boron nitride, sheet, in-plane ε_xx = ε_yy = +3%
functional: PBE
lowest zone-center optical phonon frequency (negative if imaginary): 805.7 cm^-1